Be$_{2}$SnSiP$_{4}$ [I-4]
functional: r²SCAN+rVV10
bulk modulus B$_{0}$: 90 GPa

(001)-oriented YPt$_{5}$Si surface [P4/mmm]
functional: r²SCAN
work function: 5.2 eV